First-principles data

TiNiAu (I4mm), partner: Zn(0001)
functional: DFT-PBEsol
work of adhesion to Zn(0001) by PBEsol: 2.39 J/m²